Within PET-MAD-S 1.6 (machine-learned potential), rhombohedral S$_{8}$Sn$_{3}$Ti (R-3m, no. 166) ([11-20] axis strained uniaxially by +1%) is found to have a volume per atom of 23.0 Å^3/atom.
rhombohedral NaTe$_{2}$Yb (R-3m, no. 166) was studied in r2SCAN meta-GGA, where its volume per atom equals 30.7 Å^3/atom.